DFT results

1. (101) surface of α-cristobalite SiO2 with 4.9 Q³ silanols/nm², band of the bend of OH bonded to Si (the higher in wavenumber of 2 such; one mode per cell) at the reacting site after the step Hf-O-H* + SiCl4 → Hf-O-SiCl3* + HCl (earlier: HfCl4 binds at O-H and loses Cl as HCl, then H2O replaces the grafted group's Cl with OH, releasing HCl (three times)), 1.6 nm² cell: r²SCAN+rVV10 (remark: the product may have lower forms) proportion of the band due to the named motion 77 %